When the reaction O-H* + AlCl3 → O-AlCl2* + HCl (first ligand exchange) on α-cristobalite SiO2(101) with 4.9 Q3 silanols (single Si-OH) per nm² (1.63 nm² cell) is calculated with r²SCAN+rVV10, the ZPE(TS) − ZPE(adsorbed state) is -0.01 eV, the zero-point correction to E_TS, with the separated reactants as the zero of energy is 0.04 eV, the ZPE correction to the adsorption energy of the unreacted adsorbed state is 0.04 eV and the ΔZPE of reaction (separated reactants → separated products) is -0.08 eV. We ran HSE06 on r²SCAN geometries on a Zn atom (bonded to 4 O; 2.93 Å from the defect) at an O vacancy holding one H (charge -1; as H on metal; the missing O was bonded to 1 In, 2 Ga and 1 Zn; nearest metals Ga at 1.8 Å, In at 2.5 Å, Ga at 2.5 Å, Zn at 2.7 Å and Zn at 2.9 Å) in low-density amorphous InGaZnO4 (5.53 g/cm³) (remark: such values missed their lab check; a learned potential made the glass; it may ionize in a larger cell; metals trap two of the electrons, and in HSE06 such forms are almost never as stable as charge +1; includes a lasting rearrangement of the glass) and found that its electric quadrupole interaction constant C_Q(⁶⁷Zn) is 30.2 MHz. We ran r2SCAN on boron impurity at the (10-12)[1-210] symmetric tilt boundary in hexagonal close-packed ruthenium (substituting on the most compressed Ru site, one solute atom per 0.69 nm²) (remark: this method missed its lab check) and found that its energy change on moving the solute from an interstitial site in bulk Ru to the segregation site is -0.58 eV. We ran r²SCAN+rVV10 on Zn_1 on Mo(110) and found that its distance to the closest Mo atom at the energetically most favorable site is 2.58 angstrom, its z_ad − z_top(clean) at the lowest-energy site is 1.99 angstrom, its net atomic charge from Bader analysis at the most stable site is -0.10 e and its unsigned Hirshfeld spin moment of the adatom in its ground-state adsorption site is 0.00 Bohr magnetons.